First-principles data

crystal & space group & method & remark & result \\
\hline
zinc gallium oxide (Zn3Ga2O6) & #160 & DFT (PBEsol) & - & elastic stiffness coefficient c13 111.2 GPa; elastic stiffness coefficient c33 282.8 GPa; elastic stiffness coefficient c44 46.96 GPa; Poisson's ratio from the Hill-averaged bulk and shear moduli 0.368; speed of sound (longitudinal, polycrystalline) 6.311 km s⁻¹; polycrystalline transverse sound velocity 2.885 km s⁻¹ \\
ordered Ga0.5Al0.5S & #187 & DFT-LDA & - & elastic stiffness coefficient c13 10.54 GPa; elastic stiffness coefficient c33 33.89 GPa; elastic stiffness coefficient c44 9.93 GPa; Poisson's ratio from the Hill-averaged bulk and shear moduli 0.241 \\
Ba2Ag & P-3m1 & DFT (PBEsol) & - & elastic stiffness coefficient c13 7.38 GPa; elastic stiffness coefficient c33 15.62 GPa; elastic stiffness coefficient c44 4.90 GPa; isotropically averaged Drude plasma energy 2.978 eV; free-carrier plasma energy in the ab plane 2.954 eV; bare c-axis plasma frequency ωp,c 3.024 eV \\
Ca3AsBrCl2 & #123 & vdW-DF2 & - & elastic stiffness coefficient c13 14.58 GPa; elastic stiffness coefficient c33 88.86 GPa; elastic stiffness coefficient c44 19.63 GPa; Poisson's ratio from the Hill-averaged bulk and shear moduli 0.232; speed of sound (longitudinal, polycrystalline) 5.026 km s⁻¹; polycrystalline transverse sound velocity 2.969 km s⁻¹ \\
LiCuAl2Te4 & I-4 & DFT (PBEsol) & - & elastic stiffness coefficient c13 34.95 GPa; elastic stiffness coefficient c33 59.75 GPa; elastic stiffness coefficient c44 23.58 GPa; Poisson's ratio from the Hill-averaged bulk and shear moduli 0.312; speed of sound (longitudinal, polycrystalline) 3.765 km s⁻¹; polycrystalline transverse sound velocity 1.968 km s⁻¹ \\
lanthanum iridium telluride (La2IrTe) & #166 & BEEF-vdW & - & elastic stiffness coefficient c13 44.83 GPa; elastic stiffness coefficient c33 96.61 GPa; elastic stiffness coefficient c44 31.09 GPa; Poisson's ratio from the Hill-averaged bulk and shear moduli 0.303; speed of sound (longitudinal, polycrystalline) 3.478 km s⁻¹; polycrystalline transverse sound velocity 1.847 km s⁻¹ \\
strontium aluminum carbide (SrAl2C2) & #164 & DFT-LDA & - & elastic stiffness coefficient c13 53.55 GPa; elastic stiffness coefficient c33 271.2 GPa; elastic stiffness coefficient c44 105.7 GPa; Poisson's ratio from the Hill-averaged bulk and shear moduli 0.169; speed of sound (longitudinal, polycrystalline) 8.271 km s⁻¹; polycrystalline transverse sound velocity 5.219 km s⁻¹ \\
barium manganese antimonide (BaMnSb) & #129 & DFT (PBEsol) & not the ground state & elastic stiffness coefficient c13 30.80 GPa; elastic stiffness coefficient c33 54.48 GPa; elastic stiffness coefficient c44 11.91 GPa; largest local magnetic moment (spin contribution) 3.760 Bohr magnetons; Poisson's ratio from the Hill-averaged bulk and shear moduli 0.307; speed of sound (longitudinal, polycrystalline) 3.251 km s⁻¹ \\